With harmonic transition-state theory on r2SCAN+rVV10//rev-vdW-DF2, we obtain for the reaction Ru(CH2CHCHCH2)(PhEt)* → Ru(PhEt)* + CH2CHCHCH2* on Ru(0001) precovered with 5.0 O per nm² (1.59 nm² cell, PhEt: ethylbenzene) (remark: the same calculation in rev-vdW-DF2 missed its lab check on clean surfaces' barriers; a pose with a barely broken bond is lower; an adsorbed state may be short-lived; the barrier may be far too high, as the path may not begin at the reactant's lowest pose; DFT didn't follow the whole path; may be too fast, as any rise to the separated fragments isn't counted) a log10 of the forward rate constant in s⁻¹ (200 °C) of 0.3, a log10 of the forward rate constant in s⁻¹ (300 °C) of 2.8 and a log10 of the forward rate constant in s⁻¹ (400 °C) of 4.5.

Calculations on the bond scission of adsorbed Mo(CH$_2$CHCHCH$_2$)$_2$ that gives Mo(CH$_2$CHCHCH$_2$)(CH$_2$CHCHCH)* and H* on molybdenum (110) with harmonic transition-state theory on RPBE//rev-vdW-DF2 yield a log10 of the forward rate constant in s⁻¹ (200 °C) of 8.0, a log10 of the forward rate constant in s⁻¹ (300 °C) of 8.9, a log10 of the forward rate constant in s⁻¹ (400 °C) of 9.6 and a log10 of the backward rate constant in s⁻¹ (300 °C, per site at unit coverages) of 4.4.

Calculations on the reaction NiCp(NO)* → Ni(Cp)* + NO* on Al/Ni-terminated NiAl(110) precovered with 3.0 (Cp) per nm² (periodic surface cell of 1.64 square nanometres) with harmonic transition-state theory on r2SCAN+rVV10//rev-vdW-DF2 (remark: the same calculation in rev-vdW-DF2 missed its lab check on clean surfaces' barriers; may be too fast, as any rise to the separated fragments isn't counted) yield a log10 of the forward rate constant in s⁻¹ (200 °C) of 3.8, a log10 of the forward rate constant in s⁻¹ (300 °C) of 5.5 and a log10 of the forward rate constant in s⁻¹ (400 °C) of 6.6.

With harmonic transition-state theory on optB88-vdW//rev-vdW-DF2, we obtain for N$_2$H$_4$* → 2 NH$_2$* on Cp-precovered Rh(211) (1.7 Cp/nm²) (periodic surface cell of 1.78 square nanometres) (remark: the same calculation in rev-vdW-DF2 missed its lab check on clean surfaces' barriers; the search may have missed a lower arrangement of the layer) a log10 of the forward rate constant in s⁻¹ (200 °C) of 11.0, a log10 of the forward rate constant in s⁻¹ (300 °C) of 11.4, a log10 of the forward rate constant in s⁻¹ (400 °C) of 11.7 and a log10 of the backward rate constant in s⁻¹ (300 °C, per site at unit coverages) of -9.3.

With harmonic transition-state theory on rev-vdW-DF2, we obtain for the reaction Si$_3$H$_8$* → SiH$_3$SiH$_2$SiH$_2$* + H* on Si-terminated MnP-type RhSi(011) (axes b < a < c) precovered with 12.6 Si per nm² (periodic surface cell of 1.58 square nanometres) (remark: this method missed its lab check on clean surfaces' barriers; the search may have missed a lower arrangement of the layer) a log10 of the forward rate constant in s⁻¹ (200 °C) of 9.0, a log10 of the forward rate constant in s⁻¹ (300 °C) of 9.4, a log10 of the forward rate constant in s⁻¹ (400 °C) of 9.8, a log10 of the backward rate constant in s⁻¹ (300 °C, per site at unit coverages) of 3.6 and a log10 of the reaction probability per collision from the gas (300 °C) of -2.2.

With harmonic transition-state theory on rev-vdW-DF2, we obtain for the reaction CHCHC* → CHC* + CH* on Mo/Si-terminated tetragonal MoSi2(110) (remark: this method missed its lab check on barriers) a log10 of the forward rate constant in s⁻¹ (200 °C) of -7.0, a log10 of the forward rate constant in s⁻¹ (300 °C) of -3.4, a log10 of the forward rate constant in s⁻¹ (400 °C) of -0.8 and a log10 of the backward rate constant in s⁻¹ (300 °C, per site at unit coverages) of -2.6.

With harmonic transition-state theory on RPBE//rev-vdW-DF2, we obtain for the reaction Ru(Me-amd)2(CO)2* → Ru(Me-amd)2(CO)* + CO* on Al-terminated RuAl(100) precovered with 1.9 Me-amd per nm² (1.61 nm² cell, Me-amd: N,N'-dimethylacetamidinate) (remark: DFT didn't follow the whole path; may be too fast, as any rise to the separated fragments isn't counted; the reactant is unbound in this method, so this means little) a log10 of the forward rate constant in s⁻¹ (200 °C) of 1.2, a log10 of the forward rate constant in s⁻¹ (300 °C) of 3.3 and a log10 of the forward rate constant in s⁻¹ (400 °C) of 4.8.

Calculations on the reaction Hf(CH3)(NH2)Cp2* + H* → Hf(NH2)Cp2* + CH4* on Hf/N-terminated HfN(100) with harmonic transition-state theory on r2SCAN+rVV10//rev-vdW-DF2 (remark: the same calculation in rev-vdW-DF2 missed its lab check on barriers) yield a log10 of the forward rate constant in s⁻¹ (200 °C, per site at unit coverages) of -10.0, a log10 of the forward rate constant in s⁻¹ (300 °C, per site at unit coverages) of -5.9, a log10 of the forward rate constant in s⁻¹ (400 °C, per site at unit coverages) of -3.0 and a log10 of the backward rate constant in s⁻¹ (300 °C, per site at unit coverages) of -6.9.

With harmonic transition-state theory on rev-vdW-DF2, we obtain for the reaction Ni(PF3)* → Ni* + PF3* on Ni-terminated δ-Ni2Si(100) (axes b < a < c) precovered with 15.3 Si per nm² (periodic surface cell of 1.05 square nanometres) (remark: this method missed its lab check on clean surfaces' barriers) a log10 of the forward rate constant in s⁻¹ (200 °C) of 2.7, a log10 of the forward rate constant in s⁻¹ (300 °C) of 4.6, a log10 of the forward rate constant in s⁻¹ (400 °C) of 6.0 and a log10 of the backward rate constant in s⁻¹ (300 °C, per site at unit coverages) of 9.7.

With harmonic transition-state theory on r2SCAN+rVV10//rev-vdW-DF2, we obtain for the reaction Sc(N(CH3)2)3* → Sc(N(CH3)2)2* + N(CH3)2* on Al/Sc-terminated Al3Sc(111) precovered with 3.4 N(CH3)2 per nm² (periodic surface cell of 2.03 square nanometres) (remark: the same calculation in rev-vdW-DF2 missed its lab check on clean surfaces' barriers; the layer rearranges into a higher form than its reference, and a lower one may exist; an adsorbed state may be short-lived; may be too fast, as any rise to the separated fragments isn't counted) a log10 of the forward rate constant in s⁻¹ (200 °C) of -0.3, a log10 of the forward rate constant in s⁻¹ (300 °C) of 2.0 and a log10 of the forward rate constant in s⁻¹ (400 °C) of 3.6.

Calculations on HI* → H* + I* on the Si-terminated ZrSi$_2$(021) surface (c < a < b setting) with harmonic transition-state theory on rev-vdW-DF2 (remark: this method missed its lab check on barriers; the saddle is mainly another motion than the bond's breaking) yield a log10 of the forward rate constant in s⁻¹ (200 °C) of 11.6, a log10 of the forward rate constant in s⁻¹ (300 °C) of 11.9, a log10 of the forward rate constant in s⁻¹ (400 °C) of 12.1, a log10 of the backward rate constant in s⁻¹ (300 °C, per site at unit coverages) of -4.6 and a log10 of the reaction probability per collision from the gas (300 °C) of 0.0.

Calculations on the bond scission of adsorbed SiH$_2$ that gives SiH* and H* on iridium (100) with harmonic transition-state theory on optB88-vdW//rev-vdW-DF2 (remark: the same calculation in rev-vdW-DF2 missed its lab check on barriers; no saddle was found on the path) yield a log10 of the forward rate constant in s⁻¹ (200 °C) of 13.0, a log10 of the forward rate constant in s⁻¹ (300 °C) of 13.1, a log10 of the forward rate constant in s⁻¹ (400 °C) of 13.1 and a log10 of the backward rate constant in s⁻¹ (300 °C, per site at unit coverages) of -0.4.

With harmonic transition-state theory on rev-vdW-DF2, we obtain for the reaction HCl* → Cl* + H* on Ni(111) (remark: this method missed its lab check on barriers; the path may rise further; only an estimate, as no saddle converged) a log10 of the forward rate constant in s⁻¹ (200 °C) of 12.3, a log10 of the forward rate constant in s⁻¹ (300 °C) of 12.5, a log10 of the forward rate constant in s⁻¹ (400 °C) of 12.6, a log10 of the backward rate constant in s⁻¹ (300 °C, per site at unit coverages) of -0.1 and a log10 of the reaction probability per collision from the gas (300 °C) of -0.1.

With harmonic transition-state theory on RPBE//rev-vdW-DF2, we obtain for the reaction NiCp(NO)* → Ni(Cp)* + NO* on Al-terminated Ni2Al3(10-11) (remark: it probably has a faster way to split; only an estimate, as no saddle converged; further bonds break past the saddle) a log10 of the forward rate constant in s⁻¹ (200 °C) of 8.9, a log10 of the forward rate constant in s⁻¹ (300 °C) of 9.6, a log10 of the forward rate constant in s⁻¹ (400 °C) of 10.0, a log10 of the backward rate constant in s⁻¹ (300 °C, per site at unit coverages) of -9.8 and a log10 of the reaction probability per collision from the gas (300 °C) of 0.0.

With harmonic transition-state theory on r2SCAN+rVV10//rev-vdW-DF2, we obtain for the reaction SiHF2* → SiHF* + F* on Co/Si-terminated CoSi2(110) (remark: the same calculation in rev-vdW-DF2 missed its lab check on barriers) a log10 of the forward rate constant in s⁻¹ (200 °C) of 5.0, a log10 of the forward rate constant in s⁻¹ (300 °C) of 6.5, a log10 of the forward rate constant in s⁻¹ (400 °C) of 7.5 and a log10 of the backward rate constant in s⁻¹ (300 °C, per site at unit coverages) of 9.6.

Calculations on the decomposition SiCl$_3$OCH(CH$_3$)$_2$* → CH$_3$CH(CH$_3$)O* + SiCl$_3$* on Si/Ti-terminated C54-structured TiSi$_2$(131) (axes a < b < c) with harmonic transition-state theory on RPBE//rev-vdW-DF2 (remark: the path may rise further; a lower path, on which other bonds change too, may exist; only an estimate, as no saddle converged; further bonds break past the saddle; the reactant is unbound in this method, so this means little) yield a log10 of the forward rate constant in s⁻¹ (200 °C) of 2.0, a log10 of the forward rate constant in s⁻¹ (300 °C) of 3.7 and a log10 of the forward rate constant in s⁻¹ (400 °C) of 4.9.

Calculations on the cleavage of SiHCl$_3$* into SiHCl$_2$* and Cl* on the (111) face of Ni/Si-terminated NiSi predosed with 1.9 Me-amd per square nanometre (1.54 nm² cell, Me-amd: N,N'-dimethylacetamidinate) with harmonic transition-state theory on r2SCAN+rVV10//rev-vdW-DF2 (remark: the same calculation in rev-vdW-DF2 missed its lab check on clean surfaces' barriers; the layer rearranges into a higher form than its reference, and a lower one may exist; the search may have missed a lower arrangement of the layer; the path may rise further; only an estimate, as no saddle converged) yield a log10 of the forward rate constant in s⁻¹ (200 °C) of 3.6, a log10 of the forward rate constant in s⁻¹ (300 °C) of 5.0, a log10 of the forward rate constant in s⁻¹ (400 °C) of 6.0, a log10 of the backward rate constant in s⁻¹ (300 °C, per site at unit coverages) of -3.9 and a log10 of the reaction probability per collision from the gas (300 °C, if the layer doesn't block it) of -5.7.

With harmonic transition-state theory on rev-vdW-DF2, we obtain for the reaction Al(N(CH$_3$)$_2$)2* + ZrI$_4$* → Al(N(CH$_3$)$_2$)2I* + ZrI$_3$* on Al-terminated D023-ZrAl$_3$(110) (remark: this method missed its lab check on barriers) a log10 of the forward rate constant in s⁻¹ (200 °C, per site at unit coverages) of 6.8, a log10 of the forward rate constant in s⁻¹ (300 °C, per site at unit coverages) of 7.8, a log10 of the forward rate constant in s⁻¹ (400 °C, per site at unit coverages) of 8.5 and a log10 of the backward rate constant in s⁻¹ (300 °C, per site at unit coverages) of 9.6.

Calculations on the reaction Al(N(CH3)2)2(CH3)* → Al(N(CH3)2)(CH3)* + N(CH3)2* on Al-terminated Al3Ti(110) precovered with 8.6 C per nm² (periodic surface cell of 1.4 square nanometres) with harmonic transition-state theory on RPBE//rev-vdW-DF2 (remark: the surface itself rearranges; the layer rearranges into a lower form than its reference; the layer has a lower arrangement that the search missed; counts from the reactant's rearranged layer; may include a further rebuilding of the surface) yield a log10 of the forward rate constant in s⁻¹ (200 °C) of 9.9, a log10 of the forward rate constant in s⁻¹ (300 °C) of 10.5, a log10 of the forward rate constant in s⁻¹ (400 °C) of 11.0 and a log10 of the backward rate constant in s⁻¹ (300 °C, per site at unit coverages) of 5.0.

With harmonic transition-state theory on optB88-vdW//rev-vdW-DF2, we obtain for the reaction AlH3(N(CH3)3)* → AlH3* + N(CH3)3* on Al-terminated γ-TiAl(110) precovered with 6.6 I per nm² (periodic surface cell of 1.37 square nanometres) (remark: the same calculation in rev-vdW-DF2 missed its lab check on clean surfaces' barriers; the layer rearranges into a higher form than its reference, and a lower one may exist; it may split as it lands; the surface itself rearranges; may include a further rebuilding of the surface; no saddle, and the path may rise further; may be too fast, as any rise to the separated fragments isn't counted) a log10 of the forward rate constant in s⁻¹ (200 °C) of 3.6, a log10 of the forward rate constant in s⁻¹ (300 °C) of 5.5 and a log10 of the forward rate constant in s⁻¹ (400 °C) of 6.8.

With harmonic transition-state theory on r2SCAN+rVV10//rev-vdW-DF2, we obtain for the reaction SiClI2* → SiClI* + I* on Sc/Si-terminated ScSi(010) (axes c < a < b) (remark: the same calculation in rev-vdW-DF2 missed its lab check on barriers; further bonds break past the saddle) a log10 of the forward rate constant in s⁻¹ (200 °C) of 11.9, a log10 of the forward rate constant in s⁻¹ (300 °C) of 12.0, a log10 of the forward rate constant in s⁻¹ (400 °C) of 12.1 and a log10 of the backward rate constant in s⁻¹ (300 °C, per site at unit coverages) of 1.8.

With harmonic transition-state theory on r2SCAN+rVV10//rev-vdW-DF2, we obtain for the reaction Cu(P(CH3)3)(acac)* → Cu(acac)* + P(CH3)3* on Al-terminated θ-CuAl2(001) precovered with 1.6 acac per nm² (1.83 nm² cell, acac: acetylacetonate) (remark: the same calculation in rev-vdW-DF2 missed its lab check on clean surfaces' barriers; the surface itself rearranges; an adsorbed state may be short-lived; it may split as it lands; the saddle has no imaginary mode on a rigid slab; may be too fast, as any rise to the separated fragments isn't counted) a log10 of the forward rate constant in s⁻¹ (200 °C) of 3.7, a log10 of the forward rate constant in s⁻¹ (300 °C) of 5.3 and a log10 of the forward rate constant in s⁻¹ (400 °C) of 6.3.

Calculations on the reaction Ta((CH3)3CN)(N(CH3)2)3(NH)* → Ta((CH3)3CN)(N(CH3)2)2(NH)* + N(CH3)2* on N-terminated ε-TaN(10-11) with harmonic transition-state theory on optB88-vdW//rev-vdW-DF2 (remark: the same calculation in rev-vdW-DF2 missed its lab check on barriers) yield a log10 of the forward rate constant in s⁻¹ (200 °C) of 5.0, a log10 of the forward rate constant in s⁻¹ (300 °C) of 6.4, a log10 of the forward rate constant in s⁻¹ (400 °C) of 7.3 and a log10 of the backward rate constant in s⁻¹ (300 °C, per site at unit coverages) of -7.9.

Calculations on the reaction SiH2Cl2* → SiHCl2* + H* on Si-terminated PtSi(011) (axes b < a < c) precovered with 4.4 PF3 per nm² (periodic surface cell of 1.58 square nanometres) with harmonic transition-state theory on RPBE//rev-vdW-DF2 (remark: the layer has a lower arrangement that the search missed; the barrier may be too high, as the path starts above the reactants' lowest state; the layer rearranges into a higher form than its reference, and a lower one may exist; the search may have missed a lower arrangement of the layer) yield a log10 of the forward rate constant in s⁻¹ (200 °C) of -8.6, a log10 of the forward rate constant in s⁻¹ (300 °C) of -5.1, a log10 of the forward rate constant in s⁻¹ (400 °C) of -2.6 and a log10 of the reaction probability per collision from the gas (300 °C, if the layer doesn't block it) of -22.0.